Compound, System, Method, Remark, Shortest Si–Co bond length between adsorbate and surface [angstrom], Longest Si–H bond in the adsorbed species [angstrom], Longest Si-Si bond length in the adsorbate [angstrom]
SiH3SiHSiH3/Si-terminated CoSi2(111) with an Cl precoverage of 9.0 nm⁻², supercell area of 1.12 nm², rev-vdW-DF2, "the layer rearranges into a higher form than its reference, and a lower one may exist; may include a further rebuilding of the surface", 2.45, 1.51, 2.40